First-principles data

- CoNi3 in Pmmm: r2SCAN cell volume per atom 10.6 Å³/atom
- Al₂ZnAg₉ in P4/mmm, tetragonal: r2SCAN minimum Ag–Ag interatomic distance 2.86 angstrom, first-neighbor distance r(Ag–Al) 2.86 angstrom, first-neighbor distance r(Ag–Zn) 2.86 angstrom
- CuYbGe in P6₃/mmc, hexagonal: r2SCAN density of states at the Fermi energy including spin-orbit interaction 2.43 per eV per atom
- NiPO₄ in Pna2₁, orthorhombic: r2SCAN+U cell volume per atom 14.1 Å³/atom
- InKI₂ in P4/mmm, tetragonal: r2SCAN+rVV10 E_hull 30 meV per atom, cohesive energy E_c 2.70 eV/atom, density 4.05 g/cc, ΔE_f with SOC -1.062 eV/atom
- Cu₃Pt₄Hf in I4/mmm, tetragonal: r2SCAN incompressibility 210 GPa
- Zr6PtGe2 in P-62m: r2SCAN CIE 1976 lightness 79, CIELAB a* -1, yellowness (b*) 4, C* 4
- Ba2SrGaO in P4/mmm: r2SCAN+rVV10 Ba 5d PDOS at E_F (states/eV/Ba atom) 0.31, Sr 4d PDOS at E_F (states/eV/Sr atom) 0.22, Ga 4s PDOS at E_F (states/eV/Ga atom) 0.009, Ga 4p PDOS at E_F (states/eV/Ga atom) 0.69, O 2p PDOS at E_F (states/eV/O atom) 0.003
- GaRuFeTa in F4̄3m, cubic: r2SCAN number of 4s electrons per gallium atom in filled states 1.1, gallium 4s band centre (filled states only, valence band top at zero) -8.07 eV, number of 4p electrons per gallium atom in filled states 2.4, gallium 4p band centre (filled states only, valence band top at zero) -4.18 eV
- Pu₂C₃N₆ in C2/m, monoclinic: r2SCAN absolute local spin moment on Pu including SOC 4.29 μB
- Pt₂La₅ in C2/c, monoclinic: r2SCAN ΔH_f -0.79 eV/atom
- La₆SiSe₂S₃ in C2/m, monoclinic: r2SCAN+rVV10 incompressibility 77 GPa
- InAc₂NaTe₄ in P2/m, monoclinic: r2SCAN with spin–orbit coupling spin splitting of the valence band 0.00 meV, spin-splitting parameter α of the valence band 0.00 eV Å, spin splitting Δ_CB 0.00 meV, spin-splitting strength α in the conduction band 0.00 eV Å
- CdAg₂SiTeS₃ in Cm, monoclinic: r2SCAN average Bader charge of Ag 0.38 e, average Bader charge of Cd 0.87 e, average Bader charge of Si 2.26 e, average Bader charge of Te -0.51 e, average Bader charge of S -1.13 e
- C₁₀H₈Cl₂N₂O₃S₂Sb₂ in P1̄, triclinic: r2SCAN+rVV10 number of 5p electrons per antimony atom in filled states 1.7, antimony 5p band centre (filled states only, valence band top at zero) -3.24 eV, number of 2p electrons per carbon atom in filled states 2.8, carbon 2p band centre (filled states only, valence band top at zero) -5.22 eV, number of 2p electrons per oxygen atom in filled states 4.7, oxygen 2p band centre (filled states only, valence band top at zero) -3.40 eV
- BaRu2Ge2 in Fddd: r2SCAN reflectivity at 450 nm 43 %, reflectivity at 550 nm 50 %, reflectivity at 633 nm 44 %, reflectivity at 650 nm 43 %